TaW5Ti2 [I4/mmm]
functional: PBEsol+DMFT
largest paramagnetic-state d-shell local moment at long times: 0.128 μB
instantaneous d-shell moment (maximum over sites): 1.591 μB
m*/m_band: 1.045

CdZn4SeTe4 [R3m], -1.2% biaxial strain in the (10-10) plane
functional: r2SCAN
strain energy: 2.340 meV per atom
avg. in-plane stress (+ = tension): -1.102 GPa

Y3AsTe2 [P-3m1], +1.5% biaxial strain in the (0001) plane
functional: PET-OMat-S (machine-learned potential)
remark: without LO-TO splitting
highest phonon wavenumber at q = 0 (without LO–TO splitting): 196 cm-1

MnCu2Al Heusler alloy
functional: MACE-MPA-0 (machine-learned potential)
ΔEf: -0.14 eV/atom

Sc2In2AlN5 [R-3m]
functional: PBEsol
ΔEf: -0.95 eV/atom

SnSi5 [I-4m2]
functional: WC
computed minimum vertical band gap: 0.225 eV

KRbLaBiSe4 [P2/m]
functional: HSE06
computed minimum vertical band gap: 2.535 eV

MgBeGe2P4 [I-4], +2% biaxial strain in the (110) plane, other dimensions held
functional: r2SCAN
computed band gap: 1.30 eV